Compound	System	Method	Remark	ΔE_seg from a substitutional site in bulk TiSi2 (negative = attractive) [eV]
Ta substitution for Si at the (011) TB of C54 TiSi2	on the Si site 1.1 Å from the boundary plane, 1 solute atom per 1.13 nm², a < b < c setting	r2SCAN	not checked against measurements	-0.11